DFT results

Formula; Space group; Functional; Energy above competing phases [meV/atom]
HgBaTl₂F₆; No. 148; r2SCANh; 88